DFT results

Crystal	Space group	Theory	Energy of formation [eV/atom]
CoHfMnZr	F-43m, no. 216	r²SCAN	-0.14
Hg2Se6Tl3U	C2/m, no. 12	r2SCAN+rVV10	-0.65
LaCeH2Se2	P-6m2	r²SCAN	-1.71
As2Cs2Rb2Zn	R-3m, no. 166	r2SCAN+rVV10	-0.57
LiAgSO4	I-4	r²SCAN	-1.49
Co2NiPdTe6	R3, no. 146	r²SCAN	-0.15
MnRh9V2	P4/mmm, no. 123	r²SCAN	-0.36
C16H12Br2CuN8	P-1	r2SCAN+rVV10	0.08
BaP2Zn	I4/mmm, no. 139	r²SCAN	-0.74
Ag3Ga8Al2	C2/m	r²SCAN	0.10
Ag5Zn4Sn	P4/mmm	r²SCAN	0.02
F6NS2Sb	C2/m, no. 12	r2SCAN+rVV10	-1.66